First-principles data

compound; space group; functional; result
monoclinic TiCrTe4; P2/m, no. 10; r2SCAN+rVV10; bulk modulus B0 31 GPa
CsKCo2Br8; P-1; r2SCAN+U+rVV10; highest spin moment in any atom-centred sphere 2.79 μ_B
tetragonal Mg2KCs2H7; I4/mmm, no. 139; r2SCAN; "average Bader charge of Cs 0.74 e; average Bader charge of K 0.80 e; average Bader charge of Mg 1.65 e; average Bader charge of H -0.80 e"
Sc3Ru2Cd; P4/mmm; r2SCAN; atomic volume 18.2 A^3/atom
Tl2U3SbO12; C2/m; r2SCAN+U; formation energy per atom -2.56 eV per atom
YAm2O6; Immm; r2SCAN; DOS at the Fermi level (SOC included) 0.49 per eV per atom
tetragonal GaScAg2S4; I-4, no. 82; r2SCAN; formation energy per atom -0.96 eV per atom
tetragonal AgPdCa4; P4/mcc, no. 124; r2SCAN; "ε1 at 633 nm -9.6; ε″(633 nm) 5.1"